DFT results

* isolated slab with 8 metal-atom layers built from bulk P21/c ZrO2 in the (011) orientation, with 3 H2O taken up on each face per 38 Å² cell: r2SCAN+rVV10 (remark: not checked against measurements) avg. cation Bader charge, cation layer no. 1 from surface, avg. of both faces 2.70 e, avg. cation Bader charge, cation layer no. 2 from surface, avg. of both faces 2.67 e, avg. cation Bader charge, cation layer no. 3 from surface, avg. of both faces 2.67 e, avg. cation Bader charge, cation layer no. 4 from surface, avg. of both faces 2.67 e
* gas-phase dissociative electron attachment e⁻ + GaMe2(AsH3) → GaMe(AsH3)⁻ + CH3: PBE0-D3(BJ)//ωB97X-D3(BJ) (remark: not checked against measurements) thermochemical reaction threshold ΔE(0 K) 1.44 eV
* amorphous 1:3:2 indium-gallium-zinc oxide, O atom (bonded to 2 Ga and 1 Zn; 2.87 Å from the defect) at an O vacancy (charge 0; the missing O was bonded to 1 Ga and 3 Zn; nearest metals Zn at 1.4 Å, Ga at 1.6 Å, Zn at 2.0 Å, Zn at 2.0 Å and Ga at 3.1 Å): DFT-r2SCAN (remark: such values missed their lab check; a learned potential made the glass) C_Q(¹⁷O) 3.47 MHz, η (EFG) 0.45
* vapor-phase conversion of CoCl2 into CoHCl3 via HCl oxidative addition: r2SCAN-D4//ωB97X-D3(BJ) (remark: the same calculation in ωB97M-V missed its lab check on activation energies; spin-contaminated) enthalpy barrier at 298 K with respect to the free reactants on the doublet potential energy surface 105.5 kJ/mol
* zinc-blende GaAs (F-43m), Gd on Ga's site, neutral, 1e20 defects/cm³: r2SCAN + T-matrix and Boltzmann transport (remark: this method missed its lab check) lattice thermal conductivity suppression (1 − κ_L/κ_L,0) at room temperature 55 %, increase in inverse thermal conductivity at room temperature 28 m K/kW
* N-vacancy defect near the interface between Al2O3 and Al0.25Ga0.75N(0001), 1.5 Å into the Al0.25Ga0.75N from interface 1, the Ga face, (0001), of Al0.25Ga0.75N against Al2O3, at a site bonded to 1 Al + 3 Ga, Fermi level at the VBM of Al0.25Ga0.75N, against N2 molecules: DFT-r2SCAN (remark: one site in one model; not checked against measurements) E^f (q = 0) 4.59 eV, E^f (q = -1) 7.37 eV, E^f (q = -2) 10.98 eV, E^f (q = -3) 14.69 eV
* breakdown of CCHCHCCCO already adsorbed on rhodium (211) into CCHCHCC* and CO*: r2SCAN+rVV10//rev-vdW-DF2 (remark: not checked against measurements; the slab's lower magnetic state isn't used) ΔE_r (each adsorbed species calculated separately) -1.20 eV
* Cu2O(100) surface bearing 5.6 bridging OH groups per nm², representing the native oxide of copper, reaction O-H* + HfCp(NMe2)3 → O-Hf(C5H5)(NMe2)2* + HNMe2 (HfCp(NMe2)3 = (cyclopentadienyl)tris(dimethylamido)hafnium), 1.43 nm² cell: rev-vdW-DF2//r2SCAN+rVV10 (remark: r2SCAN+rVV10 missed its lab check on barriers) energy barrier with respect to the adsorbed state 0.26 eV, E_TS − E(separated reactants) -0.70 eV
* reaction Ru(dmbd)(CO)3* → Ru(dmbd)(CO)2* + CO* on Ru(0001), dmbd: 2,3-dimethylbutadiene: rev-vdW-DF2 r(Ru···C) of the scissile bond in the transition structure 2.49 Å, magnitude of the imaginary vibrational wavenumber at the saddle point, slab kept rigid 70 1/cm, net Bader charge of the adsorbate at the transition state -1.17 e, zero-point energy correction to the forward activation energy 0.03 eV
* MoSi2(112) surface reaction MoO2* → MoO* + O* (tetragonal structure, Si-terminated slab, 12.1 at./nm² of preadsorbed O), 1.24 nm² cell: rev-vdW-DF2 (remark: this method missed its lab check on clean surfaces' barriers; the layer has a lower arrangement that the search missed; the surface itself rearranges; the layer rearranges into a higher form than its reference, and a lower one may exist; may include a further rebuilding of the surface; the clean surface was searched harder than the layer) transition-state destabilization relative to the clean surface, both energies referenced to the gas (positive = less stable) 1.62 eV
* α-cristobalite SiO2(101) with 4.9 F per nm², etch step (*O)SiF3 + *Si-F → *O-*Si + SiF4(g) (SiF4 leaving, with a neighbour's F; once the site has reacted with 2 HF), 1.63 nm² cell: transition-state theory on RPBE//r2SCAN+rVV10 (remark: r2SCAN+rVV10 missed its lab check on barriers; a lower path may exist) log10 of the barrier-crossing rate constant in s⁻¹ at 25 °C -41.6, log10 of the barrier-crossing rate constant in s⁻¹ at 250 °C -18.6, log10 of the barrier-crossing rate constant in s⁻¹ at 600 °C -6.4
* amorphous In-Zn oxide (In:Zn = 1:1), O atom (neighbours Zn at 1.91 Å (which has 4 O), Zn at 1.97 Å (3 O), In at 2.18 Å (5 O), In at 2.48 Å (6 O); 3.02 Å from the defect) at interstitial H (charge -1; as H on metal; nearest metals Zn at 1.6 Å, Zn at 1.8 Å, In at 2.6 Å, In at 2.8 Å and Zn at 3.2 Å): DFT-r2SCAN (remark: not checked against measurements; a learned potential made the glass; usually not the lowest form at this charge; includes a lasting rearrangement of the glass; without the cell's charged background, about 0.2 eV higher per unit of positive charge; with the core hole its sign may differ) initial-state O 1s binding energy relative to the average for oxygen in the defect-free film 0.18 eV, initial-state O 1s core-level binding energy shift relative to the same atom in the defect-free structure 0.32 eV
* gaseous SiCl2(NiPr2), name: dichloro(diisopropylamido)silicon: ωB97M-V//ωB97X-D3(BJ) Si 3p character of the orbital vacated on vertical ionization 29 %, Si 3s character of the orbital vacated on vertical ionization 23 %, Cl 3p character of the orbital vacated on vertical ionization 20 %, N 2p character of the orbital vacated on vertical ionization 19 %, fraction of the orbital vacated by vertical ionization not spanned by the occupied free-atom shells 5 %, √⟨r²⟩ of the orbital emptied upon vertical ionization 1.9 Å
* elementary step Ni(CH3N(CH3)CH2C(CH3)O)* ⟶ Ni* + CH3N(CH3)CH2C(CH3)O* on Al/Ni-terminated NiAl(110): RPBE//rev-vdW-DF2 activation barrier relative to the adsorbed reactant 1.48 eV
* wurtzite GaN (P63mc), Ge on Ga's site next to interstitial N, charge 0, Cs symmetry, local vibrational mode: the 2nd highest of 5, mostly of atoms other than the defect's N: RPBE at r2SCAN's lattice harmonic vibrational wavenumber 911 1/cm
* gas-phase dissociative electron attachment e⁻ + GaMe3(AsH3) → GaMe3⁻ + AsH3: PBE0-D3(BJ)//ωB97X-D3(BJ) (remark: not checked against measurements) thermochemical reaction threshold ΔE(0 K) 0.39 eV
* K + Ag system (two neutral atoms in free space), lowest electronic state found, relative to the separate atoms: scalar-relativistic PBE0 (remark: not checked against measurements) pair potential V(r) at r = 1.2 Å 54.20 eV, pair potential V(r) at r = 1.3 Å 36.09 eV, pair potential V(r) at r = 1.4 Å 24.00 eV, pair potential V(r) at r = 1.5 Å 15.92 eV, pair potential V(r) at r = 1.6 Å 10.52 eV, pair potential V(r) at r = 1.8 Å 4.433 eV
* cleavage of CHCHC* into CHC* and CH* on PtSi(011) terminated by Si (axis convention b < a < c): r2SCAN+rVV10//rev-vdW-DF2 (remark: not checked against measurements; the surface itself rearranges) ΔE_r (each adsorbed species calculated separately) 0.56 eV
* complexation reaction [Cd(H2O)7]²⁺ + Cl⁻ → [CdCl(H2O)5]⁺ + 2 H2O in water: DLPNO-CCSD(T)/CBS//B3LYP-D4 plus ωB97M-V/SMD solvation with no outer waters (remark: the same calculation in ωB97M-V/SMD missed its lab check; the method's mean absolute error on like measurements is 9.5 log units) log10 of the association constant at 25 °C 13.0
* (11-21)/(11-21) symmetric tilt interface with common [1-100] axis between two grains of hcp Zr: DFT-r2SCAN (remark: not checked against measurements; r2SCAN puts another bulk phase lower) reversible work of separation into plain, relaxed crystal faces 3.42 J/m2
* a-SiCN:H with 39 at.% H (modeled as Si36N22C28H54), one He atom: PBE0-D3(BJ) on r2SCAN+rVV10 geometries (remark: not checked against measurements; the glass is a bond-switching model) dissolution energy at the most favourable site (referenced to the free gas, negative for binding, 5-cell median) -0.04 eV
* antipolar orthorhombic (Pbca) Hf0.5Zr0.5O2 with Gd on 18.8% of the cation sites and compensating vacancies on 4.69% of the O sites, stress-free, one quasi-random Hf13Zr13Gd6O61 cell: r2SCAN+rVV10 (remark: not checked against measurements; the antipolar phase is strongly distorted; a more distorted form of the stress-free antipolar phase is lower) pseudocubic short-axis length 5.112 Å, intermediate axis length of the pseudocubic unit cell 5.159 Å, longest pseudocubic lattice constant 5.234 Å
* bare Mo(110), dicarbonyl(methylcyclopentadienyl)(nitrosyl)molybdenum adsorbed on a full inhibitor layer of bis(dimethylamino)dimethylsilane (bound by SiMe2(NMe2)2 → SiC6H17N2* + ½ H2; 2.0 per nm²), less one molecule per cell,, 1.54 nm² cell: transition-state theory on rev-vdW-DF2//r2SCAN+rVV10 (remark: not checked against measurements; the adsorbed molecule has taken so much charge that it has all but reacted; with estimated vibrations) Arrhenius desorption activation energy of the intact molecule at 250 °C 6.08 eV, log10 of the first-order rate constant for molecular desorption in s⁻¹ at 150 °C -51.1, log10 of the first-order rate constant for molecular desorption in s⁻¹ at 250 °C -37.2, log10 of the first-order rate constant for molecular desorption in s⁻¹ at 350 °C -27.8
* ZrO2 in the polar orthorhombic Pca2₁ phase with Y on 12.5% of the cation sublattice, layered by filling adjacent cation planes ⊥ b in turn, and charge-compensating vacancies on 3.12% of O sites, stress-free, Zr28Y4O62 cell: DFT-PBEsol (remark: the polar phase is strongly distorted) unit-cell edge length a 5.236 Å, b lattice parameter 5.112 Å, cell length c 5.112 Å